## Ni4PtFeMn4 (No. 99), (110) surface, film 4.1 angstroms in thickness
HSE06 hybrid DFT results
remark: doubtful: it includes the strain energy of another functional's geometry
surface energy per unit area: 1.7 J/m2

## Ni3PtCo3 (No. 176), (0001) surface, film 4.1 angstroms in thickness
r²SCAN+rVV10 results
remark: doubtful: it includes the strain energy of another functional's geometry
surface energy per unit area: 2.3 J/m2

## GaIn2P2As (No. 8), (010) surface, film 4.1 angstroms in thickness
PET-OMAD-S+D3(BJ) (machine-learned potential) results
surface energy per unit area: 0.8 J/m2

## Na3Fr2Br5 (No. 12), (010) surface, film 4.7 angstroms in thickness
rMS-RPBEl results
remark: doubtful: it includes the strain energy of another functional's geometry
surface energy per unit area: 0.1 J/m2

## NiCo2Ta (No. 119), (100) surface, film 9.0 angstroms in thickness
OFR2 results
remark: doubtful: it includes the strain energy of another functional's geometry
surface energy per unit area: 3.0 J/m2

## Y2ZnIn (Fm-3m), (110) surface, 10.3 Å film
r²SCAN+SOC results
surface energy per unit area: 1.1 J/m2

## HfMg2O4 (No. 12), (110) surface, film 12.6 angstroms in thickness
MACE-MPA-0 (machine-learned potential) results
surface energy per unit area: 1.3 J/m2

## CuRbTe3 (No. 15), (001) surface, film 11.5 angstroms in thickness
vdW-DF3-opt2 results
remark: doubtful: it includes the strain energy of another functional's geometry
surface energy per unit area: 0.4 J/m2

## Cd4PbTe5 (No. 44), (100) surface, film 9.2 angstroms in thickness
DFT (PBEsol) results
surface energy per unit area: 0.2 J/m2

## Mn5Ir (P-62m), (10-10) surface, 11.3 Å film
HSE06 hybrid DFT results
remark: doubtful: it includes the strain energy of another functional's geometry
surface energy per unit area: 2.9 J/m2

## NbNiAl2 (I-4m2), (100) surface, 7.5 Å film
r2SCAN meta-GGA results
surface energy per unit area: 1.9 J/m2

## Fe5Si (No. 65), (010) surface, film 11.8 angstroms in thickness
HSE06 hybrid DFT results
remark: doubtful: it includes the strain energy of another functional's geometry
surface energy per unit area: 2.6 J/m2

## Zn5Au (No. 189), (10-10) surface, film 8.2 angstroms in thickness
vdW-DF2 results
remark: doubtful: it includes the strain energy of another functional's geometry
surface energy per unit area: 0.4 J/m2

## AlGaSc (No. 62), (100) surface, film 9.9 angstroms in thickness
r²SCAN+rVV10 results
remark: doubtful: it includes the strain energy of another functional's geometry
surface energy per unit area: 1.8 J/m2

## GaZn2Au (No. 123), (110) surface, film 7.4 angstroms in thickness
r2SCAN meta-GGA results
surface energy per unit area: 0.5 J/m2

## ZnLi2Si (No. 216), (110) surface, film 4.2 angstroms in thickness
r2SCAN meta-GGA results
remark: doubtful: it includes the strain energy of another functional's geometry
surface energy per unit area: 0.7 J/m2